Task: estimate the r2SCAN meta-GGA result for B4N3P in Amm2.
Answer: electron effective mass 0.34 electron masses

Q: What does r2SCAN-L give for Cd3MgSe3Te in Amm2?
A: The electron effective mass is 0.13 electron masses.